First-principles data

[r2SCAN] monoclinic gallia, substitutional sulfur on the oxygen site paired with substitutional magnesium on the gallium site, charge +1, Ga position with CN 6 and d(Ga–O) = 1.94–2.07 Å, plus O position with CN 3 and d(O–Ga) = 1.84–1.94 Å (remark: such values missed their lab check): initial-state O 1s core-level shift ΔE_B with respect to the perfect crystal for the atom at 2.2 Å from the defect centre = -0.22 eV, initial-state O 1s core-level shift ΔE_B with respect to the perfect crystal for the atom at 2.3 Å from the defect centre = 0.13 eV, initial-state O 1s core-level shift ΔE_B with respect to the perfect crystal for the atom at 2.4 Å from the defect centre = -0.42 eV, initial-state O 1s core-level shift ΔE_B with respect to the perfect crystal for the atom at 2.5 Å from the defect centre = -0.22 eV, initial-state O 1s core-level shift ΔE_B with respect to the perfect crystal for the atom at 2.9 Å from the defect centre = 2.47 eV, O 1s binding energy shift from the defect-free crystal in the initial-state approximation, for one atom 3.1 Å from the defect centre (lower value of 2 site types at this distance) = 0.22 eV
[r2SCAN] cubic scandium(III) oxide (Ia-3, #206), substitutional fluorine on the oxygen site paired with substitutional aluminum on the scandium site, net charge +1, on the scandium lattice site with 6 Sc–O bonds of 2.12 Å (remark: such values missed their lab check): initial-state O 1s core-level binding-energy shift relative to the perfect crystal, averaged over 2 atoms 2.0 Å from the defect center = 0.21 eV, initial-state O 1s core-level binding-energy shift relative to the perfect crystal, averaged over 2 atoms 2.3 Å from the defect center = 0.13 eV, initial-state O 1s core-level shift ΔE_B with respect to the perfect crystal for the atom at 3.0 Å from the defect centre = 0.21 eV, initial-state O 1s core-level shift ΔE_B with respect to the perfect crystal for the atom at 3.2 Å from the defect centre = 0.30 eV, initial-state O 1s core-level shift ΔE_B with respect to the perfect crystal for the atom at 3.3 Å from the defect centre = 0.32 eV, initial-state O 1s core-level binding-energy shift relative to the perfect crystal, averaged over 2 atoms 3.5 Å from the defect center = 0.29 eV
[r2SCAN] corundum (aluminium oxide), substitutional hafnium on the aluminum site paired with substitutional carbon on the oxygen site, defect charge of -1 (remark: such values missed their lab check): initial-state O 1s core-level shift ΔE_B with respect to the perfect crystal for the atom at 2.2 Å from the defect centre = -0.73 eV, initial-state chemical shift of the oxygen 1s binding energy, referenced to the perfect host, for the atom with the 3rd highest value among 3 distinct kinds located 2.3 Å from the centre of the defect = -0.73 eV, O 1s BE shift vs. defect-free bulk in the initial-state approximation (single atom 2.3 Å from the defect centre, 2nd highest in value of 3 environments at this distance) = -0.50 eV, O 1s binding energy shift from the defect-free crystal in the initial-state approximation, for one atom 2.3 Å from the defect centre (highest value of 3 site types at this distance) = -0.31 eV, initial-state O 1s core-level shift ΔE_B with respect to the perfect crystal for the atom at 2.8 Å from the defect centre = -0.55 eV, O 1s binding energy shift from the defect-free crystal in the initial-state approximation, for one atom 3.1 Å from the defect centre (lower value of 2 site types at this distance) = -0.66 eV
[r2SCAN] monoclinic ZrO2 (P21/c), Mg on Zr's site next to Nb on Zr's site, charge -1 (remark: such values missed their lab check): O 1s BE(defective) − BE(pristine), initial state only, single atom, higher-valued of 2 kinds of site at 4.1 Å from the defect centre = -0.14 eV
[r2SCAN] bromellite (beryllia), oxygen vacancy paired with an oxygen vacancy, defect charge of -2 (remark: such values missed their lab check): initial-state O 1s core-level shift ΔE_B with respect to the perfect crystal for the atom at 5.7 Å from the defect centre = -2.17 eV
[r2SCAN] zircon-type ZrSiO4, substitutional phosphorus on the silicon site paired with substitutional nitrogen on the oxygen site, defect charge of 0 (remark: such values missed their lab check): initial-state O 1s core-level binding-energy shift relative to the perfect crystal, averaged over 2 atoms 3.7 Å from the defect center = -0.07 eV, initial-state O 1s core-level shift ΔE_B with respect to the perfect crystal for the atom at 4.8 Å from the defect centre = -0.17 eV
[r2SCAN] m-hafnium dioxide, oxygen vacancy paired with substitutional strontium on the hafnium site, O site (3 × Hf, 2.04–2.14 Å), q = 0 (remark: such values missed their lab check): initial-state O 1s core-level shift ΔE_B with respect to the perfect crystal for the atom at 2.4 Å from the defect centre = -0.31 eV, initial-state O 1s core-level shift ΔE_B with respect to the perfect crystal for the atom at 2.5 Å from the defect centre = -0.76 eV, O 1s binding energy shift from the defect-free crystal in the initial-state approximation, for one atom 2.6 Å from the defect centre (lower value of 2 site types at this distance) = -0.47 eV, O 1s BE(defective) − BE(pristine), initial state only, single atom, higher-valued of 2 kinds of site at 2.6 Å from the defect centre = 0.43 eV, initial-state O 1s core-level shift ΔE_B with respect to the perfect crystal for the atom at 2.7 Å from the defect centre = -0.40 eV, initial-state chemical shift of the oxygen 1s binding energy, referenced to the perfect host, for the atom with the 3rd highest value among 3 distinct kinds located 3.0 Å from the centre of the defect = 0.09 eV
[r2SCAN] rock-salt magnesia, interstitial hydrogen atom paired with substitutional sodium on the magnesium site, defect charge of 0 (remark: such values missed their lab check): initial-state O 1s core-level shift ΔE_B with respect to the perfect crystal for the atom at 1.6 Å from the defect centre = 2.35 eV, initial-state O 1s core-level binding-energy shift relative to the perfect crystal, averaged over 2 atoms 2.1 Å from the defect center = -0.21 eV, initial-state O 1s core-level binding-energy shift relative to the perfect crystal, averaged over 2 atoms 2.5 Å from the defect center = -0.43 eV, initial-state O 1s core-level shift ΔE_B with respect to the perfect crystal for the atom at 2.9 Å from the defect centre = -0.52 eV, initial-state O 1s core-level shift ΔE_B with respect to the perfect crystal for the atom at 3.0 Å from the defect centre = 0.20 eV